DFT results

gaseous Zr(SH)2, name: bis(sulfanyl)zirconium
functional: ωB97M-V//ωB97X-D3(BJ)
remark: not checked against measurements
vertical detachment energy of the anion: 1.60 eV

single H atom trapped in an O vacancy in amorphous InGaZnO$_4$, cooled at 270 K/ps, mean value over the sites
functional: HSE06 + transition-state theory with r²SCAN prefactors
remark: a learned potential made the glass; not checked against measurements; in r2SCAN it would probably ionise first at some sites
base-10 logarithm of the transition-state-theory rate (per second) of the lowest-barrier H hop between metal neighbors, q = +1, 100 °C: -6.0
base-10 logarithm of the transition-state-theory rate (per second) of the lowest-barrier H hop between metal neighbors, q = +1, 250 °C: -0.4
base-10 logarithm of the transition-state-theory rate (per second) of the lowest-barrier H hop between metal neighbors, q = +1, 400 °C: 2.7

W cluster with 3 atoms on Ag(111), lowest-energy flat-lying configuration
functional: r²SCAN+rVV10
shortest W-W distance in the cluster: 2.32 Å
shortest distance to a surface Ag atom: 2.78 Å
net Bader charge of the cluster: 0.68 e
net spin magnetisation of the cluster by Hirshfeld partitioning: 0.0 μB
cluster–support adhesion energy, E$_{adh}$ (gas-phase cluster fixed in the adsorbed geometry as reference, positive for binding): 6.17 eV

free-standing 2H-MoS$_2$ monolayer with Pd at the S site
functional: r²SCAN+rVV10
stable defect charge q (E$_F$ = midgap): 0.00 e

a free-standing (110) film of 6 cation layers cut from tetragonal (P42/nmc) ZrO2, indexed on a 3.6 × 3.6 × 5.2 Å cell, at +1.5% biaxial strain, bare, held to its symmetry
functional: r²SCAN+rVV10
remark: not checked against measurements; keeps its phase only while its symmetry is held
vertical distance from cation layer 1 to cation layer 2, counted from the surface and averaged over the upper and lower faces: 2.581 Å
vertical distance from cation layer 2 to cation layer 3, counted from the surface and averaged over the upper and lower faces: 2.555 Å
vertical distance from cation layer 3 to cation layer 4, counted from the surface and averaged over the upper and lower faces: 2.546 Å

amorphous Si$_2$N$_2$O surface terminated with 1.7 NH$_2$, 3.4 OH and 3.4 NH groups per nm², reaction O-H* + GeCl4 → O-GeCl3* + HCl, surface cell area 1.18 nm², p = 10 Pa
functional: transition-state theory on r²SCAN+rVV10
remark: this method missed its lab check on sticking probabilities; includes a surface proton's move; its edge-sharing tetrahedra may be unusually reactive; one patch of a glass that a learned potential made; the slab has a lower form; with estimated vibrations
log10 of the frequency factor for reaction of the adsorbed molecule in s⁻¹ at 250 °C: 12.6
decadic logarithm of the rate coefficient in s⁻¹ for reaction out of the adsorbed state at 250 °C: 6.0

cubic molybdenum (Mo) (space group No. 229), self-supporting film (orientation (111), thickness 1.18 nm), 13 monolayers, 300 K, transport along [10$\bar{1}$]
functional: PBEsol on rescaled r²SCAN geometries
remark: not checked against measurements
ballistic Landauer conductance per unit width at μ − E$_F$ = -0.2 eV: 10.2 G₀/nm
ballistic Landauer conductance per unit width at μ − E$_F$ = -0.1 eV: 9.46 G₀/nm
ballistic Landauer conductance per unit width at μ − E$_F$ = +0.1 eV: 6.90 G₀/nm
ballistic Landauer conductance per unit width at μ − E$_F$ = +0.2 eV: 8.27 G₀/nm

gas-phase dissociative ionization e⁻ + Cu(acac)(N2) → Cu(acac) + N2⁺ + 2 e⁻, acac: acetylacetonato
functional: r²SCAN-D4//ωB97X-D3(BJ)
remark: not checked against measurements
thermodynamic threshold (T = 0 K): 16.72 eV

an extra Na atom in amorphous SiO2 of low density, charge +1, mean over cells
functional: PBEsol on r²SCAN geometries
remark: not checked against measurements; the glass is a bond-switching model
E$_m$ (10 Å, from lowest-energy site): 0.41 eV

gaseous TeHF, name: fluorohydridotellurium
functional: r²SCAN-D4//ωB97X-D3(BJ)
remark: not checked against measurements
vertical ionization energy: 9.09 eV
adiabatic ionization potential: 9.06 eV
EA_vert: 0.67 eV
vertical detachment energy of the anion: 2.11 eV

cubic gallium monoarsenide, interstitial Mn atom
functional: DFT-r2SCAN
Q$_{Bader}$(Mn), q = +2: 0.94 e
Q$_{Bader}$(Mn), q = +1: 0.73 e

c-indium sesquioxide, defect pair of O-site C and In-site Ge, +3 charge state, on the indium site with 6 oxygen neighbors between 2.13 and 2.23 Å
functional: DFT-r2SCAN
remark: such values missed their lab check, which had only other elements
initial-state In 3d core-level shift ΔE$_B$ with respect to the perfect crystal for the atom at 3.1 Å from the defect centre: 1.07 eV
initial-state In 3d BE shift vs. pristine bulk (one atom at 3.3 Å from the defect center, lower-valued of 2 distinct environments there): 1.01 eV
initial-state In 3d core-level shift (CLS, binding-energy scale) from pristine bulk for one atom in the shell 3.3 Å from the defect center, higher in value of the shell's 2 site classes: 1.32 eV
initial-state In 3d core-level shift ΔE$_B$ with respect to the perfect crystal for the atom at 3.6 Å from the defect centre: 1.24 eV
initial-state In 3d core-level shift ΔE$_B$ with respect to the perfect crystal for the atom at 4.0 Å from the defect centre: 1.38 eV
initial-state In 3d core-level shift ΔE$_B$ with respect to the perfect crystal for the atom at 4.2 Å from the defect centre: 1.22 eV

monoclinic hafnium dioxide (space group No. 14), defect pair of O-site C and O-site N, ground-state structure at each charge state q
functional: DD-r²SCAN
remark: the supercell may bias an open shell's anisotropy; not checked against measurements
min eig(P$_{ij}$), elastic dipole tensor, q = +2, E$_F$ − E$_{VBM}$ = 0 (positive for expansion): -0.4 eV
median eigenvalue of P$_{ij}$ for q = +2 and E$_F$ = E$_v$ (positive = lattice expansion): 1.5 eV
largest principal elastic dipole component, q = +2, Fermi level referenced to and set at the VBM (positive sign for lattice dilation): 7.2 eV

the gas-phase ligand exchange InF3 + SiH2Cl2 → InClF2 + SiH2ClF
functional: collision theory for hard spheres 5 Å across
remark: not checked against measurements; no saddle was found, and the real rate may be far lower
decadic logarithm of an upper limit on the reaction rate constant in cm³ per molecule per second at 100 °C in the high-pressure limit: -9.6
decadic logarithm of an upper limit on the reaction rate constant in cm³ per molecule per second at 200 °C in the high-pressure limit: -9.5
decadic logarithm of an upper limit on the reaction rate constant in cm³ per molecule per second at 300 °C in the high-pressure limit: -9.5
decadic logarithm of an upper limit on the reaction rate constant in cm³ per molecule per second at 400 °C in the high-pressure limit: -9.4

otherwise hydrogen-terminated Si(110) surface, band of the symmetric Ge-H stretch of GeH3 bonded to Si (one mode per cell) at the reacting site after the step GeH4(g) → GeH3* + H* (at two bonded surface atoms (bare Si and bare Si)), cell covering 1.3 square nanometres
functional: rev-vdW-DF2
remark: the product may have lower forms
average bond length for the stretching mode: 1.545 Å

monoclinic ordered Hf$_{0.5}$Zr$_{0.5}$O$_2$ (space group No. 7), O-site F, polar orthorhombic phase, Hf and Zr in alternate (001) planes, charge +1, on the O site with 2 Hf at 2.04 to 2.13 Å and 1 Zr at 2.17 Å, atom: O with 2 Hf at 2.11 to 2.14 Å and 2 Zr at 2.17 to 2.30 Å, 4.2 Å from the defect
functional: DFT-r2SCAN
ground-state q$_{Bader}$(O): -1.33 e
change in O Bader charge relative to the perfect crystal: 0.01 e